Computed values

[vdW-DF-cx] (100) Ta2Nb surface in I4/mmm, 9.8 Å thick: density of electronic states g(E) within roughly 0.2 eV on either side of the Fermi level = 0.851 states/eV per atom
[AM05] (110) caesium hexachloroosmate surface in Fm-3m, 10.8 Å thick: density of electronic states g(E) within roughly 0.2 eV on either side of the Fermi level = 0.795 states/eV per atom, spin polarisation near the Fermi level = -99.98 %, maximum local spin moment = 1.423 Bohr magnetons